First-principles data

Calculations on orthorhombic Mn6Mo2Si2B3 (Pmmn) with DFT (r2SCAN) yield a bulk modulus K of 167 GPa.
Calculations on tetragonal Th3CeC4 (P4/mmm) with r²SCAN+rVV10 yield a bulk modulus K of 138 GPa.